First-principles data

- Co diffusion along the (11-21)[1-100] symmetric tilt grain boundary in hcp Ru: r2SCAN (remark: this method missed its lab check) segregation energy from the energetically most favorable site in bulk ruthenium (negative if exothermic) -0.39 eV
- Co diffusion along the coincidence-site-lattice interface between Ru(0001) and Ti-terminated TiN(111), matched at 16:13 surface cells, rotated by 13.9°, TiN strained by 0.3% and 0.3%: r2SCAN (remark: this method missed its lab check; an idealized interface) segregation energy from the energetically most favorable site in bulk ruthenium (negative if exothermic) -0.45 eV